Calculated properties

a mean-field microkinetic model on r2SCAN+rVV10//rev-vdW-DF2 (worse than guessing on published processes) gives thermal ALD of Ni on Ni(111) using NiCl$_{2}$ and SiH$_{4}$ (doses: 10 Pa for 2 s then 100 Pa for 10 s, with 5 s purges) (remark: this model missed its lab check; growth may be false or begin too cold, as the functionals may put it too far downhill; some by-products' volatility is assumed; self-limited growth, with solid Ni2Si favoured) a net Ni deposition per ALD cycle at 200 °C of 22 atoms/nm².